Computed values

Formula & Symmetry & Method & Remark & Result \\
\hline
AgSn₂ & P6/mmm, no. 191 & WC & - & electronic DOS in a window of about ±0.2 eV centered on the Fermi energy 0.454 states/eV per atom; Fermi-surface average of vF 9.145 10⁵ m/s \\
AlB₃As₄ & Imm2, no. 44 & GFN1-xTB (tight binding) & doubtful: it relaxed to a cell whose proportions differ from the given one's by over 8% & mean atomic volume 16.7 Å³/atom \\